SiC in F-43m, #216, gallium replacing silicon at the intrinsic stacking fault on the (111) plane, q = -1, with respect to the same defect in the bulk on the polar fault's low-energy side / PBEsol on rescaled r2SCAN geometries (VASP) (remark: not checked against measurements; uncertain by about 0.01 eV from the potential step across the fault) / site energy ΔE in a hexagonal (h) stacking environment, 0.3 Å from the centre of the planar defect towards the cation-terminated face: 0.082 eV / segregation energy E_seg (negative if favourable) in locally hexagonal stacking, 2.2 Å from the fault centre on the anion-face side: -0.028 eV